Calculated properties

compound  space group  case  theory  result
silver indium gallium selenide Ag<sub>3</sub>InGa<sub>2</sub>Se<sub>6</sub>  I-4  -  r2SCAN+rVV10  compression modulus 57 GPa
PbSb2O6-type SrSb<sub>2</sub>O<sub>6</sub>  -  -  r²SCAN  crystallographic density D<sub>x</sub> 5.42 g/cm3; decomposition energy (negative if stable) -104 meV/atom; atomisation energy per atom 4.74 eV atom⁻¹
stannite-type Cu<sub>2</sub>CdSiTe<sub>4</sub>  -  -  r2SCAN+rVV10  r2SCAN-BTE phonon thermal conductivity at 300 K, maximised over all directions 5.44 W m-1 K-1
yttrium silver chromium oxide YAgCr<sub>2</sub>O<sub>8</sub>  I-4m2  -  r2SCAN+U  compression modulus 98 GPa
Sc6TeO12  R-3  -  r2SCAN, of the electrons alone, at long wavelengths  optical anisotropy Δn 0.039; real part of the refractive index 2.084
TaIr<sub>2</sub> intermetallic  Cmcm  -  r²SCAN  compression modulus 302 GPa
lanthanum lead oxide La<sub>7</sub>Pb<sub>3</sub>O<sub>2</sub>  Cmmm  -  r²SCAN  magnetic moment 0.00 μ_B/atom
scandium beryllium silicide Sc<sub>3</sub>Be<sub>2</sub>Si<sub>4</sub>  C2/m  -  isotropic Eliashberg theory in r2SCAN  isotropic Migdal–Eliashberg critical temperature 0.0 K
yttrium manganese telluride Y<sub>4</sub>MnTe<sub>7</sub>  Cm  -  r²SCAN  magnetic moment 0.00 μ_B/atom
β-Sr<sub>2</sub>SiO<sub>4</sub>  P2<sub>1</sub>/c  -  r2SCAN, harmonic  minimum optical phonon frequency at q = 0 (r2SCAN, imaginary given as negative) 71 cm-1; highest zone-centre mode frequency from r²SCAN, neglecting LO–TO splitting 970 cm-1; lowest r2SCAN vibrational frequency among modes that double the unit cell (negative for an imaginary mode) 44 cm-1; largest imaginary phonon frequency (r2SCAN, given as negative, 0 if none) 0 cm-1; highest phonon frequency calculated with r2SCAN 1025 cm-1; mode-averaged phonon frequency ω<sub>avg</sub> from the r2SCAN meta-GGA 374 cm-1
cubic GaSb  -  -  strained cells' levels (r2SCAN, without spin-orbit coupling)  DP constant for holes 2.3 eV
Fe<sub>5</sub>Co<sub>2</sub> intermetallic  R-3m  (11-20) slab  r²SCAN  work function Φ 4.90 eV